| crystal | space group | system | functional | remark | result |
|---|---|---|---|---|---|
| D022 Al$_{3}$Ta | #139 | sheared by +1.5% between the [100] and [001] axes | OFR2 | - | density of states within about 0.2 eV of the Fermi level 0.160 states/eV per atom; mean Fermi velocity 3.229 10⁵ m/s; energy relative to the unstrained cell 1.227 meV/atom; shear stress 1.703 GPa |
| tetragonal NiAuFe | #107 | - | DFT-LDA | - | density of states within about 0.2 eV of the Fermi level 0.983 states/eV per atom; mean Fermi velocity 3.037 10⁵ m/s; spin polarisation near the Fermi level -66.75 %; largest spin moment on one atom 2.672 μB |
| hexagonal NiRu$_{2}$Mo$_{3}$ | #187 | - | PBEsol+SOC | - | density of states within about 0.2 eV of the Fermi level 0.870 states/eV per atom |
| tetragonal TiHfN$_{2}$ | #141 | - | r2SCAN+rVV10 | - | density of states within about 0.2 eV of the Fermi level 0.374 states/eV per atom |
| InGa3Sb2As2 | P3m1 | - | revTPSS | - | density of states within about 0.2 eV of the Fermi level 0.032 states/eV per atom |
| Ta2PtPd | Cmmm | +1.5% biaxial strain in the (001) plane | optB88-vdW | - | density of states within about 0.2 eV of the Fermi level 0.672 states/eV per atom; mean Fermi velocity 5.221 10⁵ m/s; mean in-plane stress, positive in tension 6.762 GPa |
| monoclinic HfNb$_{5}$ | #12 | -1.5% [100] uniaxial strain, lateral dimensions fixed | HSE12s+SOC | - | density of states within about 0.2 eV of the Fermi level 1.147 states/eV per atom; energy relative to the unstrained cell 2.829 meV/atom; uniaxial stress, positive in tension -3.519 GPa |
| tetragonal AuPtLa$_{2}$ | #123 | - | SCAN | doubtful | density of states within about 0.2 eV of the Fermi level 0.865 states/eV per atom; mean Fermi velocity 4.713 10⁵ m/s |